Calculated properties

Calculations on AlCpI2 adsorbed on Al/Cu-terminated η2-CuAl(001) (axes b < c < a) with rev-vdW-DF2 (remark: this method missed its lab check on binding energies; an adsorbate's ring lies on the surface, and has nearly left its metal) yield a harmonic free energy of adsorption at 10 Pa (200 °C) of -1.20 eV, a harmonic free energy of adsorption at 10 Pa (300 °C) of -0.89 eV and a harmonic free energy of adsorption at 10 Pa (400 °C) of -0.58 eV.

Calculations on Al(Me-amd)(C2H5)2 adsorbed on Al-terminated θ-CuAl2(001) (Me-amd: N,N'-dimethylacetamidinate) with rev-vdW-DF2 (remark: this method missed its lab check on binding energies) yield a harmonic free energy of adsorption at 10 Pa (200 °C) of -0.07 eV and a harmonic free energy of adsorption at 10 Pa (300 °C) of 0.29 eV.

Calculations on the AlH2(N,N′-dimethylacetamidinato) adsorbate on Al/Ni-terminated NiAl(110) (Me-amd: N,N'-dimethylacetamidinate) with optB88-vdW//rev-vdW-DF2 (remark: the same calculation in rev-vdW-DF2 missed its lab check on binding energies) yield a harmonic free energy of adsorption at 10 Pa (400 °C) of -0.20 eV.

With r²SCAN+rVV10//rev-vdW-DF2, we obtain for c-CH2CH2CH2CHCH on RuAl(110) with mixed Al/Ru termination (remark: the same calculation in rev-vdW-DF2 missed its lab check on binding energies; the slab's lower magnetic state isn't used) a harmonic free energy of adsorption at 10 Pa (200 °C) of -0.28 eV, a harmonic free energy of adsorption at 10 Pa (300 °C) of -0.01 eV and a harmonic free energy of adsorption at 10 Pa (400 °C) of 0.26 eV.

With rev-vdW-DF2, we obtain for O2 adsorbed on the Ir (100) facet (remark: this method missed its lab check on binding energies) a harmonic free energy of adsorption at 10 Pa (200 °C) of -0.77 eV, a harmonic free energy of adsorption at 10 Pa (300 °C) of -0.52 eV and a harmonic free energy of adsorption at 10 Pa (400 °C) of -0.27 eV.

With r²SCAN+rVV10//rev-vdW-DF2, we obtain for CoI2 adsorbed on the Co/Si termination of CoSi2(110) (remark: the same calculation in rev-vdW-DF2 missed its lab check on binding energies) a harmonic free energy of adsorption at 10 Pa (200 °C) of -2.02 eV, a harmonic free energy of adsorption at 10 Pa (300 °C) of -1.74 eV and a harmonic free energy of adsorption at 10 Pa (400 °C) of -1.46 eV.

With rev-vdW-DF2, we obtain for C2H4 adsorbed on Rh(100) (remark: this method missed its lab check on binding energies) a harmonic free energy of adsorption at 10 Pa (200 °C) of -0.27 eV, a harmonic free energy of adsorption at 10 Pa (300 °C) of -0.03 eV and a harmonic free energy of adsorption at 10 Pa (400 °C) of 0.20 eV.

With r²SCAN+rVV10//rev-vdW-DF2, we obtain for the N,N'-dimethylacetamidinate complex Al(Me-amd)I2 adsorbed on the Al-terminated (101̄1) surface of Ni₂Al₃ (Me-amd: N,N'-dimethylacetamidinate) (remark: the same calculation in rev-vdW-DF2 missed its lab check on binding energies; an adsorbate has partly split; some starts fell apart, so it may be short-lived) a harmonic free energy of adsorption at 10 Pa (200 °C) of -1.14 eV, a harmonic free energy of adsorption at 10 Pa (300 °C) of -0.78 eV and a harmonic free energy of adsorption at 10 Pa (400 °C) of -0.43 eV.

With r²SCAN+rVV10//rev-vdW-DF2, we obtain for c-CH2CH2CH2CH2CH2CH2/Pt(111) (remark: the same calculation in rev-vdW-DF2 missed its lab check on binding energies) a harmonic free energy of adsorption at 10 Pa (200 °C) of 0.14 eV, a harmonic free energy of adsorption at 10 Pa (300 °C) of 0.37 eV and a harmonic free energy of adsorption at 10 Pa (400 °C) of 0.60 eV.

Calculations on Al-terminated D0₂₃-ZrAl3(110) with adsorbed Al(CH3CH(CH2)CH3)2F with optB88-vdW//rev-vdW-DF2 (remark: the same calculation in rev-vdW-DF2 missed its lab check on binding energies; some starts fell apart, so it may be short-lived) yield a harmonic free energy of adsorption at 10 Pa (200 °C) of -0.35 eV, a harmonic free energy of adsorption at 10 Pa (300 °C) of -0.05 eV and a harmonic free energy of adsorption at 10 Pa (400 °C) of 0.25 eV.

Calculations on SiHBr3 adsorbed on silicon-terminated ZrSi2(021) (lattice axes c < a < b) with r²SCAN+rVV10//rev-vdW-DF2 (remark: the same calculation in rev-vdW-DF2 missed its lab check on binding energies) yield a harmonic free energy of adsorption at 10 Pa (200 °C) of 0.78 eV, a harmonic free energy of adsorption at 10 Pa (300 °C) of 1.03 eV and a harmonic free energy of adsorption at 10 Pa (400 °C) of 1.28 eV.

With RPBE//rev-vdW-DF2, we obtain for SiBr2 adsorbed on Mo/Si-terminated tetragonal MoSi2(110) (remark: the same calculation in rev-vdW-DF2 missed its lab check on binding energies; some starts fell apart, so it may be short-lived) a harmonic free energy of adsorption at 10 Pa (200 °C) of -0.62 eV, a harmonic free energy of adsorption at 10 Pa (300 °C) of -0.36 eV and a harmonic free energy of adsorption at 10 Pa (400 °C) of -0.10 eV.

With r²SCAN+rVV10//rev-vdW-DF2, we obtain for chd adsorbed on Si/Ti-terminated Ti5Si3(0001) (chd: 1,3-cyclohexadiene) (remark: the same calculation in rev-vdW-DF2 missed its lab check on binding energies; run without spin, with rev-vdW-DF2's change with spin added; the program warned about an electronic state) a harmonic free energy of adsorption at 10 Pa (200 °C) of -1.26 eV, a harmonic free energy of adsorption at 10 Pa (300 °C) of -0.96 eV and a harmonic free energy of adsorption at 10 Pa (400 °C) of -0.67 eV.